Formula	Symmetry	System	Method	Result
ordered AlAs0.25P0.75	P3m1, No. 156	-	PBEsol	bulk modulus 83 GPa
Al5P2As2N	R3m, No. 160	-	r²SCAN	electron effective mass m* 0.20 m₀
GeAs2	Pa-3, No. 205	-	MACE-MPA-0 (machine-learned potential)	V/N 22 Å3/atom
BaSr3Ni4Si4	I4mm	at 1 GPa	PBEsol	V/N 22 Å3/atom